- amorphous In-Ga-Zn-O (In:Ga:Zn = 2:2:1), O atom (neighbours Ga at 1.85 Å (which has 4 O), Ga at 1.87 Å (4 O), In at 2.05 Å (5 O)), quenched, defect-free, sample ID 8, 1 eV broadening applied, energy calibrant: measured ZnO peak: r2SCAN with a full core hole (remark: such values missed their lab check; a learned potential made the glass) onset of the O K-edge absorption (where the cross-section reaches 0.25 Mb) 532.23 eV, centroid of the O K-edge absorption (over 528 to 548 eV) 539.18 eV, peak energy of the O K-edge absorption (1st of 3 peaks) 534.0 eV, peak energy of the O K-edge absorption (2nd of 3 peaks) 537.6 eV, peak energy of the O K-edge absorption (3rd of 3 peaks) 547.2 eV
- the gas-phase protolysis SiH3N(CH3)2 + HN(CH3)2 → SiH2(N(CH3)2)2 + H2: CCSD(T)//ωB97X-D3(BJ) (remark: the same calculation in ωB97M-V missed its lab check on activation energies) activation enthalpy at 298 K (from separated reactants, singlet path) 122.9 kJ/mol
- cubic AlSc in Pm3̄m, #221, substitutional Ta on the Sc site: PBEsol on r2SCAN geometries (remark: not checked against measurements) solution energy (against bulk Ta and bulk Sc) 1.40 eV
- quartz (SiO₂) in P3₂21, #154, substitutional Mg on the Si site next to substitutional Ga on the Si site, lowest-energy structure taken separately for each charge: DD-r2SCAN (remark: not checked against measurements) relaxation volume (charge 0) 8.3 Å³
- a single W adatom on Cu(111) with Bi in a quarter of its top layer: transition-state theory on r2SCAN+rVV10 (remark: not checked against measurements; the adatom is metastable, as it's lower once it enters or rearranges the surface; functionals disagree on its spin; the added element's arrangement is assumed; the prefactor is assumed, and may be tenfold off) rate per path of exchange with a surface atom (25 °C) 1.7 s⁻¹, rate per path of exchange with a surface atom (100 °C) 500 s⁻¹, rate per path of exchange with a surface atom (250 °C) 330000 s⁻¹, rate per path of exchange with a surface atom (400 °C) 1.2e+07 s⁻¹
- ZrCl₄ on 1 ML OH-capped Si(111) (one OH atop each top Si), molecular adsorption, coverage 0.87 nm⁻²: r2SCAN+rVV10 (remark: an idealized termination; at best metastable, as a reacted form is lower in r2SCAN+rVV10) vacuum level shift on adsorption 1.34 eV
- wurtzite AlN, N-site vacancy next to substitutional Hf on the Al site, spin magnetic moments of 2 and 1 μB in charge states 0 and -1, respectively: HSE06 + one-dimensional multiphonon theory (remark: the carrier changes its orbital on the way; from an extrapolated curve; such values missed their lab check badly, and real capture can be far faster) direct multiphonon capture cross-section at 300 K (electron capture at charge 0) 1.3e-18 cm², direct multiphonon capture cross-section at 150 K (electron capture at charge 0) 1.4e-18 cm², direct multiphonon capture cross-section at 450 K (electron capture at charge 0) 1.7e-18 cm², direct multiphonon capture coefficient at 300 K (electron capture at charge 0) 2.9e-11 cm³/s, activation energy of the capture cross-section near 300 K (electron capture at charge 0) 0.01 eV
- Ta(NMe2)5 adsorbed on Ge(100)-(2×1), with one OH and one H on each dimer, and every OH on the same side of the row, coverage 0.78 per nm², reacted: split into TaC8H25N4O (with OH from the surface, unbound) and C2H6N (on Ge), 1 Ta-N bond opened: rev-vdW-DF2//r2SCAN+rVV10 (remark: not checked against measurements; other products may be lower) reactive adsorption energy from the gas (negative if exothermic) -1.10 eV